Computed values

monoclinic gallium(III) oxide, Li–Zn defect pair (Li_Ga–Zn_Ga), charge 0, spin 1/2, on the Ga site with 4 O at a mean 1.84 Å and the Ga site with 4 O at a mean 1.84 Å, about C1 symmetry, nucleus: Ga with 4 O at 1.82 to 1.87 Å, 1.87 Å from the atom with the most spin by DD-PBE0 on HSE06 geometries (remark: the isotropic part lacks core polarization) => A_iso(⁶⁹Ga) -75.5 MHz, anisotropic part (A∥ − a_iso)/2 of the ⁶⁹Ga hyperfine interaction 1.35 MHz